Calculated properties

compound; symmetry; system; theory; remark; average electron effective mass [m_e]
KCdCO3F; P-6m2; at 6 GPa; GLLB-SC; -; 0.48
C8H6Se2; P21/c; under 3 GPa; rVV10; doubtful: two programs disagree under rVV10; 1.65
Cd6S2Se3Te; Pm; +1.6% [001] uniaxial strain, lateral dimensions fixed; DFT (PBEsol); doubtful: the gap is so narrow that the bands may be inverted; 0.05
ordered Sn0.2Ge0.2Si0.6; C2/m; -; DFT (PBEsol); doubtful: the gap is so narrow that the bands may be inverted; 0.24